Simulation summary

Within ωB97X-D3(BJ), the gas-phase oxidative addition Rh(C2H4)2(acac) + HBr → RhH(C2H4)2(acac)Br (acac: acetylacetonate) is found to have a Br-H distance (broken bond, in the product) of 2.73 Å, a Br-H Mayer bond order (broken bond, in the product) of 0.00, a Rh-Br distance (new bond in the product) of 2.44 Å, a Rh-Br Mayer bond order (new bond in the product) of 0.91, a Rh-H distance (new bond in the product) of 1.50 Å and a Rh-H Mayer bond order (new bond in the product) of 0.86.